Q: What does HSE06 hybrid DFT give for the (10-10) surface of Mg3Ir2RhIn3 in P-62m (6.6 Å film) (remark: doubtful: it includes the strain energy of another functional's geometry)?
A: The surface energy is 1.41 J/m².

Q: What does r2SCAN+D3(BJ) give for a 2D form of Hf₃ScTe₈ in #12 (1L)?
A: The density of states within about 0.2 eV of the Fermi level is 0.190 states/eV per atom.

Q: What does vdW-DF2 give for the point defect Pt_Ir in AsIrOY in #129 (1-in-8 replacement)?
A: The density of states within about 0.4 eV of the Fermi level is 0.437 states/eV per atom.

Task: estimate the r2SCAN meta-GGA result for the (010) surface of ScHf2Zr3N6 in C2/m (4.8 Å film).
Answer: mean distance to the nearest neighbour 2.209 Å, distance between the film's outermost nuclei 3.082 Å and shortest distance between two atoms 2.161 Å